First-principles data

Calculations on Y₅Zn₄In (space group P4/mmm, #123) with DFT-r2SCAN yield an Y 4d PDOS per atom integrated over occupied states of 2.4, a centroid of the occupied Y 4d PDOS (EF = 0) of -1.75 eV, a Zn 3d PDOS per atom integrated over occupied states of 9.9, a centroid of the occupied Zn 3d PDOS (EF = 0) of -7.19 eV, an In 5s PDOS per atom integrated over occupied states of 1.2 and a centroid of the occupied In 5s PDOS (EF = 0) of -5.76 eV.
Calculations on Y3RuGa3Si2 (space group P-62m) with DFT-r2SCAN yield a real dielectric function ε1(633 nm) of 11 and an imaginary part of the dielectric function at 633 nm of 18.
Calculations on Na₂Cd₃O₄ (space group C2/m, #12) with r2SCAN with spin–orbit coupling yield a band gap Eg including spin-orbit coupling (r2SCAN) of 0.39 eV.
Calculations on Na₂LaBiS₄ (space group P2/m, #10) with r2SCAN+rVV10 shifted to the HSE06 gap yield a computed blueshift of the absorption onset from the bandgap of 0.44 eV, a direct absorption onset at α = 10 μm⁻¹ of 3.63 eV, a linear absorption coefficient (direct transitions, 589 nm) of 0.00 per μm and an ideal solar cell efficiency η (thickness L = 0.5 μm, direct absorption) of 4.2 %.